When HfCl4 adsorbed on a full inhibitor layer of acetic acid (bound by AcOH + NH2* → C2H3O2* + NH3; 4.3 per nm²), less one molecule per cell, on amorphous Si3N4 with 4.3 NH2 and 4.3 NH per nm² (1.16 nm² cell, gas at 10 Pa) is calculated with transition-state theory on HSE06-D3(BJ)//r2SCAN+rVV10 (remark: not checked against measurements; one patch of a glass that a learned potential made; the slab has a lower form; with estimated vibrations), the log10 of the equilibrium fractional coverage by the intact molecule, ignoring reactions (250 °C) is 0.0.

When TiO₂ in the rutile structure with Mg on 1 of the Ti sites and 1 O site left vacant in 8 formula units (most stable candidate in the search, -2% biaxially strained (001) layer with Cm symmetry, rutile prototype axes with b ≥ a) is calculated with r2SCAN+rVV10 (remark: not checked against measurements), the lattice constant a is 4.507 Å, the lattice constant b is 4.507 Å, the lattice constant c is 3.024 Å, the volume per formula unit is 30.71 Å³ and the largest deviation of a cell angle from 90° is 1.5 degrees.

We ran PBE0-D3(BJ)//ωB97X-D3(BJ) on the gas-phase dissociative electron attachment e⁻ + Sn(CH2SiMe3)Cl3 → SnCl3 + CH2SiMe3⁻ (remark: not checked against measurements) and found that its thermochemical threshold energy at 0 K is 2.20 eV.

When CH₃CH(CH₃)NCHC on Si-terminated CoSi₂(111) is calculated with rev-vdW-DF2, the net Bader charge on the adsorbate is -1.46 e, the work function change on adsorption (one adsorbate per 1.12 nm²) is -0.82 eV and the highest harmonic wavenumber of the adsorbate is 3037 cm-1.

We ran rev-vdW-DF2 on HfN adsorbed on Hf/N-terminated HfN(100) (remark: the program warned about an electronic state) and found that its net Bader charge on the adsorbate is -0.47 e, its work function change on adsorption (one adsorbate per 1.03 nm²) is 0.50 eV and its highest harmonic wavenumber of the adsorbate is 759 cm-1.

We ran rev-vdW-DF2 on B20 CoSi (space group P213) and found that its highest phonon frequency, without LO-TO splitting is 441 cm-1, its zero-point energy is 0.051 eV/atom and its vibrational entropy at 298 K per mole of formula units is 42.5 J/(mol K).

We ran r2SCAN-D4//ωB97X-D3(BJ) on the gas-phase ion-pair formation e⁻ + IrCp(CO)(CNMe) → IrCp(CNMe)⁻ + CO⁺ + e⁻ (CNMe: methyl isocyanide) (remark: not checked against measurements) and found that its thermochemical threshold energy at 0 K is 15.54 eV.

When the gas-phase dissociative electron attachment e⁻ + Ir(iPr-amd)(CO)2 → Ir(CO)2⁻ + iPr-amd (iPr-amd: N,N'-diisopropylacetamidinato) is calculated with PBE0-D3(BJ)//ωB97X-D3(BJ) (remark: not checked against measurements), the thermochemical threshold energy at 0 K is 2.46 eV.

When an extra K atom in phosphosilicate glass with one P to eight Si (charge +1, Fermi level at mid-gap, mean over cells' lowest sites) is calculated with r2SCAN (remark: not checked against measurements; the glass is a bond-switching model), the solution energy (against bulk K) is -2.48 eV and the solution energy (against a free K atom) is -3.33 eV.

We ran r2SCAN+rVV10//rev-vdW-DF2 on Cl_ads on C54-TiSi₂(111) with Si termination and a preadsorbed Si areal density of 13.2 nm⁻² (lateral cell area: 1.36 nm²) (remark: the same calculation in rev-vdW-DF2 missed its lab check on clean surfaces; the surface itself rearranges; an adsorbed state may be short-lived; the search may have missed a lower arrangement of the layer) and found that its adsorption energy (negative if bound) is -3.70 eV and its change in adsorption energy from the clean surface (positive if weaker) is -0.39 eV.

We ran r2SCAN+rVV10 on the reaction Ge2H6(g) → Ge2H5* + H* (dissociative adsorption) at two neighbouring rebonded atoms at a step's foot (bare Si and bare Si) on clean Si(001)-(2×1) with rebonded SB steps (lateral cell area of 4.73 nm²) (remark: not checked against measurements; a structure isn't fully relaxed; the steps were kept buckled, though a level form with spins is lower in some methods) and found that its reaction energy (from the separated reactants to the product) is -2.75 eV.

When a 4-layer stack of InSe in AbbA CaaC AbbA BccB stacking (stacking order: bottom → top, anions: uppercase) is calculated with rev-vdW-DF2 (remark: not checked against measurements), the spacing between the facing atomic planes of layers 1 and 2 (from the bottom) is 3.014 Å, the spacing between the facing atomic planes of layers 2 and 3 (from the bottom) is 3.008 Å and the spacing between the facing atomic planes of layers 3 and 4 (from the bottom) is 3.012 Å.